Calculations on the fourth transition state in the aqueous cleavage of the Si-N bond of SiF3-NHSi(NH2)3 (a cluster model of silicon nitride) by acid hydrolysis with H3O⁺ (3 further explicit waters, etchant at 1 mol/L, associative path; at this point: Si-N breaks) with ωB97M-V/SMD//B3LYP-D4 yield a Si-N Wiberg bond order (bond to the leaving group) of 0.26, an intrinsic atomic orbital charge on the central Si of 2.04 e and an intrinsic atomic orbital charge on the leaving N of -0.98 e.